First-principles data

MoSi2-type Cr2Al, under uniaxial strain of -1% in the [100] direction; LDA; density of states within about 0.2 eV of the Fermi level 0.832 states/eV per atom; mean Fermi velocity 2.797 10⁵ m/s; energy relative to the unstrained cell 1.221 meV/atom; uniaxial stress, positive in tension -3.300 GPa
Ti2Ag5Au (space group No. 65); HSE06 (remark: doubtful); energy of formation 0.0 eV/atom
magnesium acetylide (space group No. 136); WC; calculated smallest direct gap 2.876 eV
CoPdNi2N (space group No. 123); r2SCAN; volume 11 Å³/atom
SnGe7C2 (space group No. 119), +2% biaxial strain parallel to (100); r2SCAN+D3(BJ); energy relative to the unstrained cell 7.895 meV/atom; mean in-plane stress, positive in tension 3.298 GPa
ScGaAl2N4 (space group No. 65), under uniaxial strain of -1.2% in the [100] direction; PBEsol; calculated band gap 2.1 eV
MgTiRhAl (space group No. 216); LAK (remark: doubtful); hole mass (harmonic mean over directions) 0.978 m_e
Cs2NaRhCl6 (space group No. 164); r2SCAN; density 3.375 g/cm³; mean distance to the nearest neighbour 2.651 Å; lattice constant a 7.256 Å; lattice constant c 6.521 Å; mean distance from the Na site to its 6 nearest neighbours 2.716 Å